Calculated properties

Formula	Space group	Theory	Result	experiment
MoTa₅Te₄	Cmmm	r²SCAN+rVV10	ρ_calc 11.35 g/cc; E_hull (compound itself excluded from the hull) 77 meV atom⁻¹; cohesive energy (E_coh) 6.02 eV per atom; density of states at the Fermi energy 0.43 per eV per atom	-
Cl₂Nd₃Zn₂	I4/mmm	r²SCAN+rVV10	ρ_calc 6.41 g/cc; E_hull (compound itself excluded from the hull) 88 meV atom⁻¹; density of states at the Fermi energy 0.50 per eV per atom	-
Hf₂KLaO₁₂Te₂	Pc	r2SCAN	ρ_calc 6.70 g/cc; cohesive energy (E_coh) 5.63 eV per atom	-
O₂Ru	I4₁/amd	r2SCAN	ρ_calc 6.15 g/cc; E_hull (compound itself excluded from the hull) 223 meV atom⁻¹; cohesive energy (E_coh) 4.96 eV per atom; density of states at the Fermi energy 0.25 per eV per atom	O2Ru (P42/mnm): cohesive energy = 5.02 eV per atom (heats of formation); O2Ru (rutile, P42/mnm): density = 6.97 g/cm³
CaLiLuMg₃N₄	P1	r2SCAN	ρ_calc 4.75 g/cc; cohesive energy (E_coh) 4.31 eV per atom	-
As₂Cd₂Ra	P-3m1	r²SCAN+rVV10	ρ_calc 7.04 g/cc; E_hull (compound itself excluded from the hull) -85 meV atom⁻¹; cohesive energy (E_coh) 2.83 eV per atom	-
ordered Rb₀.₅Li₀.₅Sn	I4₁/acd	r²SCAN+rVV10	ρ_calc 3.57 g/cc; cohesive energy (E_coh) 2.64 eV per atom	-
α-Ce	-	r2SCAN	ρ_calc 9.17 g/cc; E_hull (compound itself excluded from the hull) 1 meV atom⁻¹; cohesive energy (E_coh) 3.97 eV per atom; density of states at the Fermi energy 1.59 per eV per atom	Ce (fcc, Fm-3m): cohesive energy = 4.32 eV per atom; Ce (α, hcp, P63/mmc): density = 6.78 g/cm³ (calculated from cell dimensions)
ordered K₀.₅Li₀.₅Sn	I4₁/acd	LDA	ρ_calc 3.60 g/cc; E_hull (compound itself excluded from the hull) 101 meV atom⁻¹	-
Bi₂PdPtSb₂	P2₁	r2SCAN	ρ_calc 10.86 g/cc; E_hull (compound itself excluded from the hull) 48 meV atom⁻¹; cohesive energy (E_coh) 3.55 eV per atom; density of states at the Fermi energy 0.27 per eV per atom	-
BaN₇OThY₆	P4/mmm	r²SCAN+rVV10	ρ_calc 6.69 g/cc; cohesive energy (E_coh) 6.45 eV per atom; density of states at the Fermi energy 0.118 per eV per atom	-
CoNi6Ge	Fm-3m	r2SCAN	ρ_calc 9.25 g/cc; E_hull (compound itself excluded from the hull) 32 meV atom⁻¹; cohesive energy (E_coh) 4.66 eV per atom; density of states at the Fermi energy 0.77 per eV per atom	-